We ran PBEsol+D3(BJ) on ordered Bi2S0.5TeSe1.5 [Cm, #8] and found that its hole mass (harmonic mean over directions) is 0.309 m_e.

We ran LDA on CaSn2S3 [I4/mmm] (remark: doubtful: the gap is so narrow that the bands may be inverted) and found that its hole mass (harmonic mean over directions) is 0.072 m_e.